r2SCAN run on AlN in P63mc, ordered alloy with Ga on 1 of 8 Al sites, wurtzite structure, neutral Al7GaN8 cell of symmetry P3m1, in shear on (10-10) along [-12-10], other stresses relaxed finished: true shear stress at a shear strain of 1.4% = 1.86 GPa, true shear stress at a shear strain of 3.5% = 4.61 GPa, true shear stress at a shear strain of 7% = 8.95 GPa, true shear stress at a shear strain of 10.5% = 12.8 GPa, true shear stress at a shear strain of 14% = 16.0 GPa, true shear stress at a shear strain of 17.5% = 18.4 GPa
B2GP-PLYP-D3(BJ)//ωB97X-D3(BJ) run on gas-phase dissociative ionization e⁻ + SbH2Me → SbH2 + CH3⁺ + 2 e⁻ (remark: not checked against measurements) finished: reaction threshold energy from thermochemistry at 0 K = 12.10 eV
transition-state theory on r2SCAN+rVV10 run on amorphous Al2O3 surface bearing 7.2 OH groups per nm², tricarbonyl(cycloheptatriene)molybdenum adsorbed on a full inhibitor layer of aniline (bound by aniline + OH* → C6H6N* + H2O; 4.5 per nm²), 1.11 nm² cell (remark: not checked against measurements; one patch of a glass that a learned potential made; the slab has a lower form; with estimated vibrations) finished: log10 of the first-order rate constant for molecular desorption in s⁻¹ at 150 °C = 12.3
r2SCAN+rVV10 run on bare monoclinic HfO2(-111), reaction Hf(NEtMe)4 → Hf(NEtMe)3* + NEtMe* (dissociative adsorption), 1.31 nm² cell (remark: a more strongly bound state lies off this path) finished: ZPE shift of the initial-state adsorption energy (before reaction) = 0.02 eV
HSE06 on r2SCAN geometries run on a-InGaZnO (In:Ga:Zn = 5:1:3), O atom (of those within 4 Å) whose 1s level changes most at an O vacancy holding one H (charge +1) (remark: such values missed their lab check; a learned potential made the glass; some sites aren't minima in HSE06; some sites include a lasting rearrangement of the glass) finished: mean abs(C_Q) of ¹⁷O over 12 sites = 3.24 MHz, minimum magnitude of the ¹⁷O quadrupolar coupling constant C_Q over 12 sites = 1.29 MHz, ¹⁷O NMR quadrupolar coupling magnitude abs(C_Q), highest of 12 sites = 5.35 MHz, SD (1σ) of abs(C_Q) for ¹⁷O over 12 sites = 1.34 MHz, size of the quadrupole coupling C_Q of ¹⁷O (mean over the 3 sites where it's bonded to 2 In, 1 Ga and 1 Zn) = 2.57 MHz, mean magnitude of the ¹⁷O quadrupolar coupling constant C_Q over the 3 sites coordinated by 3 In and 1 Zn = 1.99 MHz
HSE06//r2SCAN+rVV10 run on initially bare α-quartz SiO2(0001), closed by siloxane bridges, after adsorbing 4.9 HF per nm², reaction HF(g) → HF(surface, split or whole), 1.44 nm² cell (remark: not checked against measurements; a rebuilt layer, which a real surface needn't reach) finished: mean ΔE_rxn from zero up to this coverage = -1.20 eV, mean ΔE_rxn from 3.5 nm⁻² up to this coverage = -1.43 eV
HSE06 run on InGaZnO4 in P2/m, Ga vacancy neighboring H at an interstitial site, with its cations ordered, net spin 0 μB at charge 0 and 1 μB at charge -1, in a metastable form at charge 0 (remark: one charge is never the lowest (negative U); a lower electronic state was found; one charge would lose its carrier to a band) finished: ΔQ (0/-1) = 3.00 amu^½ Å, largest shift in atomic position between the relaxed 0 and -1 charge states = 0.18 angstrom
LAK on r2SCAN geometries run on a-InGaZnO (In:Ga:Zn = 1:1:2), Zn atom (bonded to 5 O; to 4 O without the defect; 2.55 Å from the defect) at interstitial H (charge -1; as a hydroxyl; nearest metals Zn at 2.5 Å, Zn at 2.6 Å, Ga at 2.9 Å, In at 3.4 Å and Ga at 3.5 Å) (remark: such values missed their lab check; a learned potential made the glass; metals trap two of the electrons, and in HSE06 such forms are almost never as stable as charge +1) finished: QCC C_Q for Zn-67 = -8.7 MHz
PBEsol run on polar orthorhombic (Pca21) Hf0.5Zr0.5O2 with S on 6.25% of the anion sites, stress-free, one quasi-random Hf16Zr16O60S4 cell, single domain, axis 1 the long one and 3 along the polarization as counted from fluorite (remark: not checked against measurements) finished: piezoelectric tensor component e33 = -1.68 C/m², piezoelectric tensor component e31 = -1.01 C/m², piezoelectric tensor component e32 = -1.40 C/m², piezoelectric tensor component e15 = -0.08 C/m², piezoelectric tensor component e24 = 0.73 C/m²
ωB97X-D3(BJ) run on gaseous Mn(MeCp)(CO)2⁺, quartet, cation of: dicarbonyl(methylcyclopentadienyl)manganese finished: shortest distance from the central manganese atom to a ligand carbon atom = 1.974 angstrom, maximum Mn–C distance (central atom to ligand) = 2.206 angstrom, bond angle ∠(C–Mn–C) = 98 °, smallest C-Mn-MeCp angle = 130 degrees, largest C-Mn-MeCp angle = 131 degrees
r2SCAN run on interstitial H in amorphous In-Ga-Zn oxide (In:Ga:Zn = 2:1:1), 171-atom sample no. 5 (remark: a learned potential made the glass; not checked against measurements; the RPA puts such levels lower in energy) finished: charge transition level ε(+1/-1) below the CBM using the lowest-energy site of each charge state (-1 state restricted to the hydride) = -1.27 eV
DD-RSH-CAM run on zinc-blende CdS, P at an interstitial site (remark: a lower state may be missing; a charge may not be stable; this method missed its lab check on levels) finished: zero-phonon line for electron capture in charge state +2 = 1.41 eV, reorganisation energy λ for electron capture by a centre of charge +2 = 0.71 eV, PL peak position for radiative electron capture by the +2 charge state = 0.70 eV, full width at half maximum of the emission band at 300 K for electron capture at charge +2 = 0.47 eV
PBEsol (partly with r2SCAN force constants) + T-matrix and Boltzmann transport run on zinc-blende GaP in F-43m, Sb on P's site, neutral, 1e20 defects/cm³ (remark: the same calculation in r2SCAN missed its lab check) finished: κL reduction at 300 K = 60 %, excess thermal resistivity at 300 K = 15 m K/kW
harmonic transition-state theory on rev-vdW-DF2 run on AlH2F_ads → AlH2_ads + F_ads on aluminum-terminated Al3Ti(110) (remark: this method missed its lab check on barriers) finished: log10(k1/s⁻¹), forward step, T = 200 °C = 7.2, log10(k1/s⁻¹), forward step, T = 300 °C = 8.3, log10(k1/s⁻¹), forward step, T = 400 °C = 9.0, lg(k_rev/s⁻¹) at 300 °C, site-normalised, unit coverages = 11.5, log10 of the reactive sticking coefficient at 300 °C = 0.0
PBE0-D3(BJ)//ωB97X-D3(BJ) run on dissociative electron capture by gaseous SiOCl to give SiO + Cl⁻ (remark: not checked against measurements) finished: reaction threshold energy from thermochemistry at 0 K = -1.45 eV
r2SCAN run on Ti at the Σ17 (410) symmetric tilt grain boundary ([001] tilt axis) in fcc Cu, substituting for Cu 2.7 Å from the boundary plane, one solute atom per 0.79 nm² (remark: this method missed its lab check) finished: dopant or impurity segregation energy, bulk Cu substitutional site as zero (negative if trapped) = -0.17 eV
ωB97M-V//ωB97X-D3(BJ) run on dissociation of PCl5 into PCl4 and Cl in the gas phase (remark: not checked against measurements) finished: D_0 = 2.37 eV
B2GP-PLYP-D3(BJ)//ωB97X-D3(BJ) run on gas-phase ion-pair formation e⁻ + α-terpinene → C10H15⁺ (SMILES C[C](C)C1=CC=C(C)CC1) + H⁻ + e⁻, parent molecule: 1-isopropyl-4-methyl-1,3-cyclohexadiene (remark: not checked against measurements) finished: reaction threshold energy from thermochemistry at 0 K = 8.71 eV
r2SCAN run on amorphous-phase Ga2O3, O atom (bonded to 3 Ga; 3.50 Å from the defect) at an O vacancy holding two H (charge 0; as two H on metals; the missing O was bonded to 4 Ga; nearest metals Ga at 1.8 Å, Ga at 2.1 Å, Ga at 2.2 Å, Ga at 2.3 Å and Ga at 3.2 Å) (remark: such values missed their lab check; a learned potential made the glass) finished: ¹⁷O quadrupolar coupling constant C_Q = 3.63 MHz, quadrupolar asymmetry parameter ηQ = 0.51
r2SCAN run on ordered Hf0.5Zr0.5O2 in Pc, C substitutional on O neighboring H at an interstitial site, polar orthorhombic phase, Hf and Zr in alternate (001) planes, charge -3, at a 4-fold site of O, C1 symmetry, atom: the defect's C, with 2 Zr and 2 Hf as neighbours (remark: the structure may be metastable in r2SCAN) finished: largest eigenvalue of the on-site force-constant matrix (all other atoms held fixed) = 26.9 eV/Å², on-site IFC (intermediate axis, other atoms fixed) = 22.0 eV/Å², lowest eigenvalue of the single-atom Hessian (all other atoms frozen) = 18.7 eV/Å²
HSE06 on r2SCAN+rVV10 geometries run on polar orthorhombic Hf0.5Zr0.5O2 (space group 29) with cation-site Sc at 6.25% and compensating O vacancies on 1.56% of the O sublattice, (001) film at 0% biaxial strain, one quasi-random Hf15Zr15Sc2O63 cell, uniform polarization reversal with the polar and spacer layers swapping roles (remark: not checked against measurements) finished: polarization reversal barrier = 50.8 meV per formula unit
r2SCAN-D4/SMD//B3LYP-D4 run on Ge(GeH3)F2-H + HO2⁻ reaction (aqueous Ge–H oxidation, Ge cluster model), 3 further explicit waters, etchant at 1 mol/L, multistep oxidation (remark: this method missed its lab check) finished: reactant-complex free energy at 25 °C, referenced to the free reactants = 19.2 kJ/mol, ΔGIM relative to the sum of the isolated reactants (adduct intermediate, T = 25 °C) = -32.2 kJ/mol, G_rel of TS2 (H–O formation + Ge–H scission + O–O scission + H transfer, 25 °C, zero at isolated reactants) = 33.0 kJ/mol, G_rel of the product complex (25 °C, reference: infinitely separated reactants) = -428.3 kJ/mol
rev-vdW-DF2//r2SCAN+rVV10 run on amorphous TiO2 surface bearing 4.1 OH groups per nm², reaction O-H* + HfCl4 → O-HfCl3* + HCl at a full inhibitor layer of ethanol (bound by EtOH + OH* → C2H5O* + H2O; 4.1 per nm²), less one molecule per cell,, 1.46 nm² cell (remark: not checked against measurements; one patch of a glass that a learned potential made) finished: reaction energy from the separated reactants to the separated products = -0.41 eV
ωB97M-V/SMD//B3LYP-D4 run on aqueous cleavage of the Si-O bond of Si(OH)-O at a corner of the cube Si8O12, whose other corners bear H (a cluster model of SiO2) by HF with H3O⁺, 3 further explicit waters, etchant at 1 mol/L, its parts already together, associative path (remark: this method missed its lab check) finished: relative electronic energy of the product complex (separated reactants set to zero) = -57.7 kJ/mol
ωB97X-D3(BJ) run on TS for the homogeneous vapor-phase exchange of ligands that converts SiCl(CH3)3 and AlH3 into SiHCl(CH3)2 and AlH2(CH3), singlet path finished: bond-forming Al···C distance = 2.03 angstrom, forming-bond Al-C Mayer BO = 0.73
HSE06 on r2SCAN geometries run on a-InGaZnO (In:Ga:Zn = 10:1:1), In atom (bonded to 5 O at 2.08 to 2.19 Å), defect-free, quenched sample 1 (remark: such values missed their lab check, which had only other elements; a learned potential made the glass) finished: ¹¹⁵In C_Q = 187 MHz
ωB97X-D3(BJ) run on gaseous GeOF2, name: difluorooxogermanium finished: mode 1 harmonic frequency (6 modes sorted low to high) = 232 1/cm, mode 2 harmonic frequency (6 modes sorted low to high) = 234 1/cm, mode 3 harmonic frequency (6 modes sorted low to high) = 266 1/cm, mode 4 harmonic frequency (6 modes sorted low to high) = 745 1/cm, mode 5 harmonic frequency (6 modes sorted low to high) = 760 1/cm, mode 6 harmonic frequency (6 modes sorted low to high) = 1032 1/cm
LDA run on wurtzite AlN with 8.33% In and 8.33% Lu on the cation sublattice, stress-free, one quasi-random Al40In4Lu4N48 cell, single domain (remark: not checked against measurements) finished: stiffness tensor element c11 = 342 GPa, stiffness tensor element c12 = 142 GPa, stiffness tensor element c13 = 118 GPa, stiffness tensor element c33 = 320 GPa, stiffness tensor element c44 = 98 GPa
harmonic transition-state theory on RPBE//rev-vdW-DF2 run on SiH2OC(CH3)(CHC(CH3)(O))(ads) → SiHOC(CH3)(CHC(CH3)(O))(ads) + H(ads) on Ir(211) (remark: a pose with a barely broken bond is lower; the saddle is mainly another motion than the bond's breaking) finished: log10(k1/s⁻¹), forward step, T = 200 °C = 9.6, log10(k1/s⁻¹), forward step, T = 300 °C = 10.1, log10(k1/s⁻¹), forward step, T = 400 °C = 10.5
r2SCAN run on LiNbO3 in R3c, LiNbO3-type structure, in tension along [2-1-10], other stresses relaxed finished: transverse strain perpendicular to the loading direction and to [01-10] at 1% tensile strain = -0.2 %, transverse strain perpendicular to the loading direction and to [01-10] at 2.5% tensile strain = -0.5 %, transverse strain perpendicular to the loading direction and to [01-10] at 5% tensile strain = -1.0 %, transverse strain perpendicular to the loading direction and to [01-10] at 6.2% tensile strain = -1.1 %, transverse strain perpendicular to the loading direction and to [01-10] at 7.5% tensile strain = -1.3 %, transverse strain perpendicular to the loading direction and to [01-10] at 8.1% tensile strain = -1.3 %
harmonic transition-state theory on r2SCAN+rVV10//rev-vdW-DF2 run on Al(CH3)2ClI_ads → Al(CH3)2Cl_ads + I_ads on aluminum-terminated Al3Ta(110) (remark: the same calculation in rev-vdW-DF2 missed its lab check on barriers; an earlier saddle may be higher; only an estimate, as no saddle converged) finished: log10(k1/s⁻¹), forward step, T = 200 °C = 11.2, log10(k1/s⁻¹), forward step, T = 300 °C = 11.2, log10(k1/s⁻¹), forward step, T = 400 °C = 11.2, lg(k_rev/s⁻¹) at 300 °C, site-normalised, unit coverages = 7.5
PBE0-D3(BJ)/SMD//B3LYP-D4 with 12 explicit outer waters run on addition of NH3 to [Pb(NH3)2(H2O)2]²⁺ to form [Pb(NH3)3(H2O)2]²⁺ in aqueous solution (remark: the same calculation in ωB97M-V/SMD missed its lab check; the method's mean absolute error on like measurements is 2.2 log units) finished: log10 of the association constant at 25 °C = 2.5